DFT results

Ba1 Se3 Ta1 in P63/mmc, r2SCAN-relaxed structure by GGA-PBEsol (remark: without dispersion, so weakly bound layers or chains may lie too far apart) → Fermi velocity averaged over the Fermi surface 4.47 ×10⁵ m/s
amorphous In-Ga mixed oxide with a molar In-to-Ga ratio of 1:1, nearest metal to an H on metal at interstitial H (charge -1) by LAK on r²SCAN geometries (remark: such values missed their lab check; a learned potential made the glass; some sites include a lasting rearrangement of the glass; most sites probably have a lower form) → absolute ⁷¹Ga C_Q (mean of 10 sites where that metal is Ga) 18.7 MHz, lowest gallium-71 quadrupolar coupling magnitude C_Q across 10 sites where the atom is gallium 10.2 MHz, highest gallium-71 quadrupolar coupling magnitude C_Q across 10 sites where the atom is gallium 25.1 MHz, 1σ variability of the ⁷¹Ga QCC magnitude (C_Q) among 10 Ga sites 4.8 MHz, size of the quadrupole coupling C_Q of ⁷¹Ga (mean over the 4 sites where it's bonded to 3 O and 1 H) 18.5 MHz, size of the quadrupole coupling C_Q of ⁷¹Ga (mean over the 5 sites where it's bonded to 4 O and 1 H) 18.9 MHz
amorphous InGaZnO4 of low density (5.53 g/cm³), H atom (of a hydroxyl; nearest O at 0.981 and 2.05 Å; its O has Ga at 2.03 Å (which has 5 O), In at 2.08 Å (4 O)) at interstitial H (charge +1; as a hydroxyl; nearest metals Ga at 2.4 Å, In at 2.7 Å, Ga at 2.8 Å, Zn at 2.9 Å and In at 3.5 Å) by HSE06 on r²SCAN geometries (remark: such values missed their lab check, which had only other elements; a learned potential made the glass) → ²H C_Q 0.253 MHz, ηQ 0.10
Si(111):Cl, reaction P(SiH3)3(g) + Cl* → P(SiH3)2* + SiH3Cl(g) (exchange with a surface group; the two bonds swap partners) at a surface Si atom, 1.15 nm² supercell by r²SCAN+rVV10 (remark: not checked against measurements) → energy barrier relative to the adsorbed reactants 3.02 eV, ΔE‡ relative to separated reactants 2.69 eV, activation barrier for the reverse reaction, starting from the adsorbed products 2.36 eV, effective activation barrier E_eff (maximum height of any state above any preceding state, desorption included) 3.02 eV